Simulation summary

Compound, Space group, System, expt., Functional, Result
W2Mo, -, "(001) slab, about 14 Å thick", -, PBE, DOS near EF (about ±0.2 eV) 0.797 states/eV per atom
NaS2, #122, -, formation enthalpy = -49.2 kcal/mol (298 K), PBE, formation energy per atom -0.60 eV/atom